First-principles data

At the LAK on r2SCAN geometries level, an In atom (with a share of the trapped electrons; neighbours O at 2.10, 2.12, 2.16 and 2.27 Å; nearest metal In at 2.67 Å; 4.92 Å from the defect) at interstitial H (charge -1; as a hydroxyl; nearest metals Ga at 2.6 Å, In at 2.7 Å, In at 2.7 Å, In at 2.9 Å and Zn at 3.0 Å) in a-InGaZnO4 (low density, 5.24 g/cc) (remark: such values missed their lab check, which had only other elements; a learned potential made the glass; metals trap two of the electrons, and in HSE06 such forms are almost never as stable as charge +1; includes a lasting rearrangement of the glass) shows a ¹¹⁵In NQCC (C_Q) of -223 MHz and an EFG tensor asymmetry of 0.34.